{"formula": "ScRu2Al2", "sg": "I4/mmm", "xc": "DFT (PBEsol)", "magnetic moment [μB/atom]": 0.0}
{"formula": "Al1 P2", "sg": "Pa-3", "xc": "DFT (r2SCAN)", "magnetic moment [μB/atom]": 0.0}
{"formula": "Ag2 Au1 Y2", "sg": "I4/mmm", "xc": "DFT (r2SCAN)", "magnetic moment [μB/atom]": 0.0}
{"formula": "Fe2 Li1 Si1", "sg": "Pmmn", "xc": "DFT (r2SCAN)", "magnetic moment [μB/atom]": 0.0}
{"formula": "β-lithium alanate", "xc": "DFT (r2SCAN)", "magnetic moment [μB/atom]": 0.0}
{"formula": "As8 O13", "sg": "R-3m", "xc": "r2SCAN+D4", "magnetic moment [μB/atom]": 0.0}
{"formula": "Ce1 N2 Ru1", "sg": "P4/mmm", "xc": "DFT (r2SCAN)", "magnetic moment [μB/atom]": 0.0}
{"formula": "Ba1 Cd2 Tl2", "sg": "I4/mmm", "xc": "DFT (r2SCAN)", "magnetic moment [μB/atom]": 0.0}
{"formula": "Cu2 Li2 Na1 S3", "sg": "P-3m1", "xc": "r2SCAN+rVV10", "magnetic moment [μB/atom]": 0.0}
{"formula": "KSr2IO6", "sg": "R-3", "xc": "r2SCAN+rVV10", "magnetic moment [μB/atom]": 0.0}
{"formula": "Ba2 Cl1 Sb1", "sg": "R-3m", "xc": "r2SCAN+rVV10", "magnetic moment [μB/atom]": 0.0}
{"formula": "Ge1 Li2 S4 Sr1", "sg": "I-42m", "xc": "rev-vdW-DF2", "magnetic moment [μB/atom]": 0.0}
{"formula": "CaBePH", "sg": "P4/nmm", "xc": "hybrid DFT (HSE06)", "magnetic moment [μB/atom]": 0.0}
{"formula": "Sb2Se3", "sg": "P-3m1", "xc": "HSE06+D3", "magnetic moment [μB/atom]": 0.0}
{"formula": "N1 Te1 Th1", "sg": "P4/nmm", "xc": "DFT (PBEsol)", "magnetic moment [μB/atom]": 0.0}
{"formula": "Cl2 Sn2 Te1", "sg": "R-3m", "xc": "r2SCAN+rVV10", "magnetic moment [μB/atom]": 0.0}
{"formula": "BiB3O6", "sg": "I-42d", "xc": "DFT (r2SCAN)", "magnetic moment [μB/atom]": 0.0}
{"formula": "monoclinic Ni4B3", "xc": "DFT (r2SCAN)", "magnetic moment [μB/atom]": 0.0}
{"formula": "KW3O9", "sg": "P6/mmm", "xc": "r2SCAN+rVV10", "magnetic moment [μB/atom]": 0.0}
{"formula": "F6 Ge1 Hg3 S2", "sg": "P-3m1", "xc": "r2SCAN+D4", "magnetic moment [μB/atom]": 0.0}
{"formula": "Ag1 C2 O6 Rh1", "sg": "R-3", "xc": "r2SCAN+D4", "magnetic moment [μB/atom]": 0.0}
{"formula": "1T-Lu2CCl2", "xc": "r2SCAN+rVV10", "magnetic moment [μB/atom]": 0.0}
{"formula": "Cl5 Cs2 I1 Sn1", "sg": "I4mm", "xc": "r2SCAN+rVV10", "magnetic moment [μB/atom]": 0.0}
{"formula": "I1 Mg1 P1 Zn1", "sg": "Pna21", "xc": "DFT (r2SCAN)", "magnetic moment [μB/atom]": 0.0}
{"formula": "Ga3Al2SbAs4", "sg": "Cm", "xc": "DFT (r2SCAN)", "magnetic moment [μB/atom]": 0.0}
{"formula": "KNi2Te2", "sg": "I4/mmm", "xc": "DFT (r2SCAN)", "remark": "the magnetic order is undecided", "magnetic moment [μB/atom]": 0.0}
{"formula": "Ca1 Cd1 In6", "sg": "Fm-3m", "xc": "DFT (r2SCAN)", "magnetic moment [μB/atom]": 0.0}
{"formula": "CoMnFe2O6", "sg": "R3", "xc": "r2SCAN+U", "magnetic moment [μB/atom]": 0.0}
{"formula": "P4 Si3 Zn2", "sg": "I41/amd", "xc": "DFT (r2SCAN)", "magnetic moment [μB/atom]": 0.0}
{"formula": "MoO3", "sg": "Pmc21", "xc": "DFT (r2SCAN)", "magnetic moment [μB/atom]": 0.0}
{"formula": "Al1 Pt3", "sg": "Pm-3m", "xc": "DFT (r2SCAN)", "magnetic moment [μB/atom]": 0.0}
{"formula": "Ti3InB4", "sg": "R-3m", "xc": "DFT (r2SCAN)", "magnetic moment [μB/atom]": 0.0}